First-principles data

## F-terminated bixbyite In2O3(111) (3.4 F nm⁻²), top In atom (originally bonded to 3 O and 3 F) carrying 2 H (the surface has 2 F fewer), 1.78 nm² slab cell
r2SCAN+rVV10 results
remark: a state may be metastable
Bader atomic charge of In: 1.80 e
total net charge on the ligands (Bader): -0.92 e
distance the In atom is displaced outwards: 0.11 angstrom
length of the shortest bond between In and a surface atom: 2.12 angstrom
number of remaining In–surface bonds: 4

## InF3(01-12) slab, top In atom (originally bonded to 6 F) carrying 1 hfac (the surface has 1 F fewer), 1.17 nm² slab cell
r2SCAN+rVV10 results
Bader atomic charge of In: 2.24 e
total net charge on the ligands (Bader): -0.72 e
distance the In atom is displaced outwards: 0.08 angstrom
length of the shortest bond between In and a surface atom: 2.05 angstrom
number of remaining In–surface bonds: 5